cubic Cu₃Al (Pm-3m) (at the lattice parameters of Ni₃Al) was studied in GGA-PBEsol, where its compression modulus equals 232 GPa.
tetragonal Na₂ZnSnTe₄ (I-4) was studied in GGA-PBEsol (remark: doubtful: it relaxed to a cell whose proportions differ from the given one's by over 8%), where its directional harmonic mean hole mass ⟨1/mh*⟩⁻¹ equals 0.383 mₑ.
Within MACE-MPA-0+D3(BJ) (machine-learned potential), triclinic Ga₂Al₂BAs₅ (P1) (ordering with P1 symmetry, 63% of pairs unlike) is found to have a speed of sound (longitudinal, polycrystalline) of 5.239 km/s, a transverse acoustic velocity vT in polycrystalline form of 2.751 km/s and a Debye temperature ΘD from the average sound velocity of 332.6 K.
In3Al3P4As2 (P3m1) was studied in GGA-PBEsol, where its formation energy equals -0.3 eV per atom.